Calculated properties

complex of added sulfur and a trivalent silicon center (back-bonded to three O) near the interface in SiO2-covered polar-face 4H-SiC, depth 4.6 Å in a-SiO2 from interface 1, on Si-face 4H-SiC (0001) by HSE06 hybrid DFT (remark: one site in one model; this method missed its lab check) -> isotropic hyperfine coupling constant A_iso of the 33S nucleus with the most spin density, charge state 0 17.4 MHz
O vacancy plus S close to the interface between orthorhombic-phase Hf0.5Zr0.5O2(100) and amorphous SiO2, depth into orthorhombic Hf0.5Zr0.5O2 from interface 1: 0.3 Å by HSE06 hybrid DFT (remark: one site in one model; this method missed its lab check) -> isotropic hyperfine coupling constant A_iso of the 33S nucleus with the most spin density, charge state +3 18.6 MHz